wurtzite ZnO co-doped with Na (4.17% of cation sites) and In (4.17% of cation sites), 0 GPa, Zn₄₄Na₂In₂O₄₈ quasirandom supercell, single configuration, one polar domain
functional: HSE06
remark: the same calculation in r2SCAN+rVV10 missed its lab check
piezoelectric constant d33: 11.8 pm/V
piezoelectric constant d31: -5.5 pm/V
piezoelectric constant d15: -10.5 pm/V
piezoelectric constant d33,f of a clamped film (along c): 6.24 pm/V

wurtzite AlN co-doped with Li (4.17% of cation sites) and Hf (8.33% of cation sites), 0 GPa, Al₄₂Hf₄Li₂N₄₈ quasirandom supercell, single configuration, one polar domain
functional: HSE06
remark: the same calculation in r2SCAN+rVV10 missed its lab check
piezoelectric constant d33: 8.6 pm/V
piezoelectric constant d31: -3.4 pm/V
piezoelectric constant d15: -2.7 pm/V
piezoelectric constant d33,f of a clamped film (along c): 6.06 pm/V

Ca-doped wurtzite ZnO with Ca on 41.7% of cation sites, 0 GPa, Zn₂₈Ca₂₀O₄₈ quasirandom supercell, single configuration, one polar domain
functional: HSE06
remark: the same calculation in r2SCAN+rVV10 missed its lab check; uncertain, as one strain is very soft
piezoelectric constant d33: 77.2 pm/V
piezoelectric constant d31: -30.0 pm/V
piezoelectric constant d15: -8.7 pm/V

wurtzite AlN co-doped with Zn (8.33% of cation sites) and V (4.17% of cation sites), 0 GPa, Al₄₂Zn₄V₂N₄₈ quasirandom supercell, single configuration, one polar domain
functional: r2SCAN+rVV10
remark: this method missed its lab check
piezoelectric constant d33: 5.3 pm/V
piezoelectric constant d31: -2.2 pm/V
piezoelectric constant d15: -2.6 pm/V
piezoelectric constant d33,f of a clamped film (along c): 3.93 pm/V

ZrO₂:Sm (Pca2₁, 12.5% cation-site substitution, 3.12% of O sites vacant for charge balance), zero external stress, one Zr₂₈Sm₄O₆₂ SQS supercell, one domain, index 1 for the long axis and 3 for the polar axis, pointing along P relative to fluorite
functional: r²SCAN
remark: not checked against measurements; a more distorted form of the stress-free polar phase is lower
piezoelectric constant d33: -1.4 pm/V
piezoelectric constant d31: 0.0 pm/V
piezoelectric constant d32: -2.4 pm/V
piezoelectric constant d15: -0.4 pm/V
piezoelectric constant d24: 12.4 pm/V
piezoelectric constant d33,f of a clamped film (along c): -2.29 pm/V

Lu-doped wurtzite AlN with Lu on 4.17% of cation sites, 0 GPa, Al₄₆Lu₂N₄₈ quasirandom supercell, single configuration, one polar domain
functional: HSE06
remark: the same calculation in r2SCAN+rVV10 missed its lab check
piezoelectric constant d33: 6.2 pm/V
piezoelectric constant d31: -2.5 pm/V
piezoelectric constant d15: -2.8 pm/V
piezoelectric constant d33,f of a clamped film (along c): 4.54 pm/V

wurtzite AlN co-doped with Ca (8.33% of cation sites) and Ta (4.17% of cation sites), 0 GPa, Al₄₂Ca₄Ta₂N₄₈ quasirandom supercell, single configuration, one polar domain
functional: r²SCAN
remark: the same calculation in r2SCAN+rVV10 missed its lab check
piezoelectric constant d33: 7.7 pm/V
piezoelectric constant d31: -3.1 pm/V
piezoelectric constant d15: -3.0 pm/V
piezoelectric constant d33,f of a clamped film (along c): 5.39 pm/V

polar orthorhombic (Pca21) Hf0.5Zr0.5O2 with Y on 12.5% of the cation sites and Ta on 12.5% of the cation sites, stress-free, one quasi-random Hf12Zr12Y4Ta4O64 cell, single domain, axis 1 the long one and 3 along the polarization as counted from fluorite
functional: HSE06
remark: not checked against measurements
piezoelectric constant d33: -2.0 pm/V
piezoelectric constant d31: -6.7 pm/V
piezoelectric constant d32: -1.8 pm/V
piezoelectric constant d15: -5.0 pm/V
piezoelectric constant d24: 6.8 pm/V
piezoelectric constant d33,f of a clamped film (along c): -4.09 pm/V

wurtzite Al0.75Sc0.25N with Lu on 2.08% of the cation sites, stress-free, one quasi-random Al35Sc12LuN48 cell, single domain
functional: PBEsol
remark: the same calculation in r2SCAN+rVV10 missed its lab check
piezoelectric constant d33: 18.7 pm/V
piezoelectric constant d31: -7.0 pm/V
piezoelectric constant d15: -3.0 pm/V
piezoelectric constant d33,f of a clamped film (along c): 10.66 pm/V

Y-doped, O-deficient Pca2_1 Hf₀.₅Zr₀.₅O₂ with Y on 6.25% of cation sites and O vacancies on 1.56% (charge-compensating) plus 3.12% (uncompensated) of the O sites, zero external stress, one Hf₁₅Zr₁₅Y₂O₆₁ SQS supercell, one domain, index 1 for the long axis and 3 for the polar axis, pointing along P relative to fluorite
functional: HSE06
remark: not checked against measurements
piezoelectric constant d33: -2.3 pm/V
piezoelectric constant d31: -2.6 pm/V
piezoelectric constant d32: -1.8 pm/V
piezoelectric constant d15: -3.3 pm/V
piezoelectric constant d24: 6.4 pm/V
piezoelectric constant d33,f of a clamped film (along c): -3.62 pm/V

hexagonal wurtzite Al₀.₇₅Sc₀.₂₅N having Ca on 18.8% of its cation sites and compensating vacancies on 6.25% of its N sites, 0 GPa, Al₂₇Sc₁₂Ca₉N₄₅ quasirandom supercell, single configuration, one polar domain
functional: HSE06
remark: the same calculation in r2SCAN+rVV10 missed its lab check
piezoelectric constant d33: 37.4 pm/V
piezoelectric constant d31: -14.1 pm/V
piezoelectric constant d15: -2.5 pm/V
piezoelectric constant d33,f of a clamped film (along c): 17.78 pm/V

wurtzite GaN co-doped with Be (16.7% of cation sites) and Ti (16.7% of cation sites), 0 GPa, Ga₃₂Be₈Ti₈N₄₈ quasirandom supercell, single configuration, one polar domain
functional: LDA
remark: the same calculation in r2SCAN+rVV10 missed its lab check
piezoelectric constant d33: 6.3 pm/V
piezoelectric constant d31: -2.4 pm/V
piezoelectric constant d15: -2.1 pm/V
piezoelectric constant d33,f of a clamped film (along c): 4.46 pm/V

ferroelectric Pca21-phase ZrO₂ with uncompensated V_O (4.69% of O sites), at zero stress, Zr₃₂O₆₁ supercell without domain walls, tensor axes: 1 long axis, 3 along P (P = 0 in fluorite)
functional: LDA
remark: not checked against measurements
piezoelectric constant d33: -7.3 pm/V
piezoelectric constant d31: 0.6 pm/V
piezoelectric constant d32: -2.5 pm/V
piezoelectric constant d15: -1.8 pm/V
piezoelectric constant d24: 8.6 pm/V
piezoelectric constant d33,f of a clamped film (along c): -7.97 pm/V

In-doped wurtzite Al₀.₆₇Sc₀.₃₃N with In on 2.08% of cation sites, 0 GPa, Al₃₁Sc₁₆InN₄₈ quasirandom supercell, single configuration, one polar domain
functional: PBEsol
remark: the same calculation in r2SCAN+rVV10 missed its lab check
piezoelectric constant d33: 29.0 pm/V
piezoelectric constant d31: -10.5 pm/V
piezoelectric constant d15: -2.7 pm/V
piezoelectric constant d33,f of a clamped film (along c): 14.21 pm/V

wurtzite GaN with Mg on 4.17% of the cation sites and O on 4.17% of the anion sites, stress-free, one quasi-random Ga46Mg2N46O2 cell, single domain
functional: r2SCAN+rVV10
remark: this method missed its lab check
piezoelectric constant d33: 3.0 pm/V
piezoelectric constant d31: -1.5 pm/V
piezoelectric constant d15: -3.4 pm/V
piezoelectric constant d33,f of a clamped film (along c): 2.18 pm/V

wurtzite AlN with Zn on 6.25% of the cation sites and W on 2.08% of the cation sites, stress-free, one quasi-random Al44Zn3WN48 cell, single domain
functional: r²SCAN
remark: the same calculation in r2SCAN+rVV10 missed its lab check
piezoelectric constant d33: 5.5 pm/V
piezoelectric constant d31: -2.2 pm/V
piezoelectric constant d15: -2.5 pm/V
piezoelectric constant d33,f of a clamped film (along c): 4.21 pm/V

Zr-doped Pca21 HfO₂, 75% of cation sites, with (100)-layered dopants occupying adjacent cation planes in sequence, at zero stress, Zr₂₄Hf₈O₆₄ supercell without domain walls, tensor axes: 1 long axis, 3 along P (P = 0 in fluorite)
functional: PBEsol
remark: not checked against measurements
piezoelectric constant d33: -2.4 pm/V
piezoelectric constant d31: -2.3 pm/V
piezoelectric constant d32: -2.7 pm/V
piezoelectric constant d15: -2.9 pm/V
piezoelectric constant d24: 8.9 pm/V
piezoelectric constant d33,f of a clamped film (along c): -4.07 pm/V

wurtzite AlN co-doped with Mg (6.25% of cation sites) and Mo (2.08% of cation sites), 0 GPa, Al₄₄Mg₃MoN₄₈ quasirandom supercell, single configuration, one polar domain
functional: r²SCAN
remark: the same calculation in r2SCAN+rVV10 missed its lab check
piezoelectric constant d33: 6.3 pm/V
piezoelectric constant d31: -2.4 pm/V
piezoelectric constant d15: -2.4 pm/V
piezoelectric constant d33,f of a clamped film (along c): 4.76 pm/V

wurtzite ZnO with Sc on 4.17% of the cation sites and compensating vacancies on 2.08% of the cation sites, stress-free, one quasi-random Zn45Sc2O48 cell, single domain
functional: r²SCAN
remark: the same calculation in r2SCAN+rVV10 missed its lab check; functionals disagree widely
piezoelectric constant d33: 29.9 pm/V
piezoelectric constant d33,f of a clamped film (along c): 15.33 pm/V

Sn-doped polar orthorhombic (Pca2_1) HfO₂ with Sn on 6.25% of the cation sites and uncompensated vacancies on 1.56% of the O sites, zero external stress, one Hf₃₀Sn₂O₆₃ SQS supercell, one domain, index 1 for the long axis and 3 for the polar axis, pointing along P relative to fluorite
functional: r2SCAN+rVV10
remark: not checked against measurements
piezoelectric constant d33: -1.9 pm/V
piezoelectric constant d31: -3.7 pm/V
piezoelectric constant d32: -2.2 pm/V
piezoelectric constant d15: -3.3 pm/V
piezoelectric constant d24: 6.3 pm/V
piezoelectric constant d33,f of a clamped film (along c): -3.56 pm/V

Ba/Nb co-substituted Pca2₁ ZrO₂ (Ba on 3.12% of cation sites, Nb on 6.25% of cation sites), zero external stress, one Zr₂₉Nb₂BaO₆₄ SQS supercell, one domain, index 1 for the long axis and 3 for the polar axis, pointing along P relative to fluorite
functional: r²SCAN
remark: not checked against measurements
piezoelectric constant d33: -2.3 pm/V
piezoelectric constant d31: -7.0 pm/V
piezoelectric constant d32: -2.9 pm/V
piezoelectric constant d15: -3.9 pm/V
piezoelectric constant d24: 11.3 pm/V
piezoelectric constant d33,f of a clamped film (along c): -5.05 pm/V

ZrO₂:Yb (Pca2₁, 18.8% cation-site substitution, 4.69% of O sites vacant for charge balance), zero external stress, one Zr₂₆Yb₆O₆₁ SQS supercell, one domain, index 1 for the long axis and 3 for the polar axis, pointing along P relative to fluorite
functional: PBEsol
remark: not checked against measurements; the polar phase is strongly distorted; functionals disagree widely
piezoelectric constant d33: 1.2 pm/V
piezoelectric constant d33,f of a clamped film (along c): 0.80 pm/V

Y-doped wurtzite Al₀.₆₇Sc₀.₃₃N with Y on 4.17% of cation sites, 0 GPa, Al₃₀Sc₁₆Y₂N₄₈ quasirandom supercell, single configuration, one polar domain
functional: r2SCAN+rVV10
remark: this method missed its lab check
piezoelectric constant d33: 26.3 pm/V
piezoelectric constant d31: -9.5 pm/V
piezoelectric constant d15: -2.4 pm/V
piezoelectric constant d33,f of a clamped film (along c): 13.38 pm/V

wurtzite GaN with Ca on 25% of the cation sites and Sn on 25% of the cation sites, stress-free, one quasi-random Ga24Ca12Sn12N48 cell, single domain
functional: HSE06
remark: the same calculation in r2SCAN+rVV10 missed its lab check
piezoelectric constant d33: 8.8 pm/V
piezoelectric constant d31: -4.0 pm/V
piezoelectric constant d15: -4.9 pm/V
piezoelectric constant d33,f of a clamped film (along c): 5.44 pm/V